Ti₄Mo₂Si₅ (space group C2/c, monoclinic), As_Si (next to 4 Mo, 2 Si and 4 Ti), 1 out of 20 / r²SCAN+SOC (remark: doubtful: it includes the strain energy of another functional's geometry) / substitution energy 0.64 eV
tetragonal SrHfO₃ (space group I4/mcm, tetragonal), Ag_Sr, 1 out of 6 / r²SCAN / substitution energy 8.02 eV
YRuSi (space group P4/nmm, tetragonal), Pd_Ru, 1 out of 8 / optB86b-vdW (remark: doubtful: it includes the strain energy of another functional's geometry) / substitution energy -0.40 eV
cubic BaFeO3 (space group Pm-3m), Ga substituting for Fe, 1 in 7 / r²SCAN (remark: doubtful: the cells may differ in a second way, such as a distortion that only some of them made, so their differences needn't come from the stated change) / substitution energy -0.55 eV